We ran r2SCAN on β-cobalt and found that its net moment is 1.81 μB/atom. When Co (Fm-3m) is measured, the saturation moment per atom is 1.7 μB (close-packed cubic).

When VN (space group I4/mmm) is calculated with PBE, the net moment is 0.00 μB/atom.

We ran SCAN on CoTiF6 (space group Fm-3m) (-4.5% biaxial strain in the (001) plane) (remark: not the ground state) and found that its net moment is 0.38 μB/atom.

We ran HSE06 on VLiI2F (space group #10) and found that its net moment is 0.00 μB/atom.

When B2 NiMn is calculated with PBEsol, the net moment is 2.15 μB/atom.

We ran LDA on FeCo2Pt (space group P2/m) (+2.25% shear strain between [010] and [100]) and found that its net moment is 1.54 μB/atom.

When spinel cobalt chromite (space group #227) is calculated with PBEsol, the net moment is 1.28 μB/atom. When it is measured, the saturation moment per atom is 0.0257 μB (spinel, 4 K).

We ran LDA on the Co-Au compound Co2Au (space group #194) (under an applied pressure of 6 GPa) and found that its net moment is 1.17 μB/atom.

We ran PBE on MnGe4Se2Te3 (space group I4mm) (+2% uniaxial strain along [001]) (remark: doubtful) and found that its net moment is 0.49 μB/atom.

When the Mo-Fe-Al compound MoFe2Al (space group #139) is calculated with LAK (remark: doubtful: it relaxed to a cell whose proportions differ from the given one's by over 8%), the net moment is 0.00 μB/atom.

We ran r2SCAN on vanadium silver oxide (V4AgO10) (space group #8) and found that its net moment is 0.07 μB/atom.

We ran PBEsol on MgMn6Sn6 (space group P6/mmm) (+2% biaxial strain in the (0001) plane, other dimensions held) and found that its net moment is 1.04 μB/atom.